Computed values

Compound & Functional & Shortest distance to an H atom at the transition state of the lowest-barrier hop [Å] & z$_{TS}$ − z$_{top}$(clean) for the lowest-barrier hop [Å] & q$_{Bader}$(TS), lowest-barrier hop [e] & Magnitude of the adatom's Hirshfeld magnetic moment (spin only) at the easiest hop's transition state [Bohr magnetons] \\
\hline
a single In adatom on Ru(0001), with a full layer of H in fcc hollows & r²SCAN+rVV10 & 2.35 & 1.83 & 0.57 & 0.00 \\